Computed values

Within r2SCAN+rVV10 with HSE06 band edges, a film of Fe3Al2Si4(010) (Cmcm) on SrV2O6(001) (Pnma) (remark: this method failed a lab check: a barrier's change between two metals on one substrate) is found to have a Schottky barrier height for electrons of 0.556 eV and a Schottky barrier height for holes of 3.65 eV.
a film of VH2(110) (Fm-3m) on IrP3(110) (Im-3) was studied in r2SCAN+rVV10 with HSE06 band edges (remark: this method failed a lab check: a barrier's change between two metals on one substrate), where its Schottky barrier height for electrons equals 0.971 eV and its Schottky barrier height for holes equals -0.276 eV.
the ZnSe(110) (F-43m)/BaSnO3(110) (Pm-3m) interface, coincidence cell 4 was studied in r2SCAN+rVV10, where its work of separation per unit area equals 0.634 J/m^2, its minimum interfacial distance equals 1.79 Å and its dipole potential step across the interface equals -0.145 eV.
Within r²SCAN, amorphous SiO2/HfO2 with a mixed-oxide dipole layer (50% In, 50% Ti) (remark: a learned potential made the glass) is found to have a ΔV_th of -0.048 V, an increase in total thickness (Δd) of 2.43 Å and a ΔE per cation vs. crystalline oxide of 0.275 eV.
Within r2SCAN+rVV10, the PtCoO2(01-12) (R-3m)/HoMg(110) (Pm-3m) interface is found to have a work of separation per unit area of 3.78 J/m^2, a minimum interfacial distance of 1.92 Å and a Φ(PtCoO2) − Φ(HoMg) of 1.24 eV.
a β-(AlxIn1−x)2O3 (x = 0.75)/β-(AlxGa1−x)2O3 (x = 0.25) heterostructure, strained to β-Al1.5In0.5O3 (−201) was studied in a dielectric-dependent hybrid+SOC (remark: this method failed a lab check: barrier for holes), where its valence band lineup (β-Al1.5In0.5O3 measured from β-Al0.5Ga1.5O3) equals -0.0851 eV.
I41/a CaWO4(001) on Fm-3m CaTe(100) was studied in r2SCAN+rVV10 with HSE06 band edges, where its valence band lineup (CaWO4 measured from CaTe) equals -4.16 eV and its conduction band lineup (CaWO4 measured from CaTe) equals -0.606 eV.
Within r2SCAN+rVV10, the NiTe2(0001) (P-3m1)/Ge(111) (Fd-3m) interface is found to have a minimum interfacial distance of 2.68 Å.